4H-carborundum, S–vacancy defect pair (S_C–V_C), 4H polytype, charge +1, spin 1/2, on the hexagonal site of C and the quasi-cubic site of C, about Cs symmetry, nucleus: S with 4 Si at 2.15 to 2.44 Å, part of the defect, 3.48 Å from the atom with the most spin
functional: DD-PBE0 on HSE06 geometries
remark: the isotropic part lacks core polarization
isotropic hyperfine parameter a for ³³S: -6.36 MHz
³³S axial hyperfine coupling constant b (where A∥ = a + 2b): -0.28 MHz

diamond cubic Si (space group Fd-3m), S on Si's site next to Sn on Si's site, charge +1, spin 1/2, about C3v symmetry, nucleus: S with 3 Si at 2.41 to 2.42 Å and 1 Sn at 2.65 Å, part of the defect, 2.41 Å from the atom with the most spin
functional: PBEsol on HSE06 geometries
remark: probably depends on the cell's size; the isotropic part lacks core polarization
isotropic hyperfine parameter a for ³³S: 241 MHz
³³S axial hyperfine coupling constant b (where A∥ = a + 2b): 0.48 MHz

beta-gallia, S–vacancy defect pair (S_O–V_O), charge +1, spin 1/2, on the O site with 3 Ga at a mean 1.91 Å and the O site with 3 Ga at a mean 1.91 Å, about C1 symmetry, nucleus: S with 3 Ga at 2.19 to 2.37 Å, part of the defect, 2.78 Å from the atom with the most spin
functional: DD-PBE0 on HSE06 geometries
remark: this charge is never the stable one; the isotropic part lacks core polarization
isotropic hyperfine parameter a for ³³S: 61.8 MHz
³³S axial hyperfine coupling constant b (where A∥ = a + 2b): 6.00 MHz

wurtzite aluminium nitride, B–S defect pair (B_Al–S_N), charge 0, spin 1/2, about Cs symmetry, nucleus: S with 3 Al at 2.18 to 2.21 Å, part of the defect, 2.52 Å from the atom with the most spin
functional: PBEsol on HSE06 geometries
remark: this charge is never the stable one; the isotropic part lacks core polarization
isotropic hyperfine parameter a for ³³S: -0.54 MHz
³³S axial hyperfine coupling constant b (where A∥ = a + 2b): 0.34 MHz